Calculated properties

r²SCAN+rVV10 predicts that the reaction BCl3 → BCl2* + Cl* (dissociative adsorption) on bare Si(100), with buckled dimers (p(2×2)) (1.18 nm² cell) has a change in the cell's outward dipole (with the products adsorbed, from the surface before the step) of -0.08 e Å.
r²SCAN+rVV10 predicts that the reaction NH2* + H* → NH3(g) (recombinative desorption) at an adatom and the nearest rest atom (N-H and Al-NH2) on otherwise H-covered AlN(0001)-2×2 with N adatoms (1.00 nm² cell) has a change in the supercell dipole moment along the outward surface normal from the pre-reaction surface to the TS of -0.08 e Å and a change in outward dipole moment per cell from the pre-reaction to the post-reaction surface (any gaseous product removed) of -0.48 e Å.
r²SCAN+rVV10 predicts that the etch step (*O)3Si(OH) + H2O(g) → (*O)2Si(OH)2 + *OH (H2O breaking the Si-O back bond, with a neighbouring group of the surface as the proton's relay) on a-SiO2 with 4.1 surface OH sites per nm² (scission of the 1.65 Å bond at the Si with starting Si-O bonds of 1.59, 1.62, 1.64 and 1.65 Å, in-plane cell area 1.45 nm²) (remark: one patch of a glass that a learned potential made; one site of one small amorphous model; the surface is metastable, as it has a lower form) has a change in outward dipole moment per cell from the initial surface to the adsorbed products of 0.23 e Å.
r²SCAN+rVV10 gives the etch step (*N)2(*NH)TiF + H2O(g) → (*N)2TiF(OH)···*NH2 (H2O adding across the Ti-N back bond (to *NH); Ti in place of the reacting Si atom) on β-Si3N4(0001) with 6.0 NH2 and 6.0 NH per nm² (1.50 nm² cell) a change in outward dipole moment per cell from the initial surface to the adsorbed products of -0.02 e Å.
r²SCAN+rVV10 predicts that the etch step (*Ge)(*GeH)2GeH + HF(g) → (*GeH)2GeHF + *GeH (HF breaking the Ge-Ge back bond) on Ge(110) surface with each topmost Ge atom bonded to one H atom (supercell cross-section 1.36 nm²) has a Δμ_z per cell (TS − initial surface, z pointing out of the surface) of 0.00 e Å, a q_Hirshfeld(reacting F, TS) of -0.11 e, a q_Hirshfeld(reacting H, TS) of 0.08 e and a change in outward dipole moment per cell from the initial surface to the adsorbed products of -0.11 e Å.
r²SCAN+rVV10 gives the reaction SiH4(g) → SiH3* + H* (dissociative adsorption; SiH3 goes to the P atom and H to the In atom) at two bonded surface atoms (bare In and bare P) on clean (110) surface of InP (slab area 1.47 nm² per cell) a change in the supercell dipole moment along the outward surface normal from the pre-reaction surface to the TS of -0.09 e Å and a change in the cell's outward dipole (with the products adsorbed, from the surface before the step) of 0.03 e Å.
r²SCAN+rVV10 predicts that the etch step (*Si)2SiH2 + H(g) → (*Si)SiH3 + *Si• (H• breaking the Si-Si back bond; once the site has reacted with 1 H2) on Si0.5Ge0.5(100)-(2×1), with one H on each dimer atom (at a site with one Si that starts bonded to H at 1.49, H at 1.49, Si at 2.35 and Si at 2.35 Å, whose 2.35 Å bond breaks, 1.22 nm² cell) (remark: one random arrangement of the alloy) has a change in outward dipole moment per cell from the initial surface to the adsorbed products of -0.03 e Å.
r²SCAN+rVV10 gives the reaction H2O(g) + H* → OH* + H2(g) (exchange with a surface group; the molecule's H atom bonds to the surface group's H atom, and the rest of the molecule stays on the surface) at a surface Ga atom on otherwise clean GaN(11-20) (slab area 1.14 nm² per cell) a change in the supercell dipole moment along the outward surface normal from the pre-reaction surface to the TS of 0.21 e Å and a change in outward dipole moment per cell from the pre-reaction to the post-reaction surface (any gaseous product removed) of -0.15 e Å.
r²SCAN+rVV10 gives a neutral Sb atom on Si's site in H-covered Si(001)-2×1, strained by −3.0% in its plane (2.22 nm² cell) (remark: a state is metallic, and so sensitive to the k-mesh) a change in the cell's outward dipole (with Sb in the sixth atomic layer, from the slab with Sb in the ninth atomic layer) of 0.25 e Å.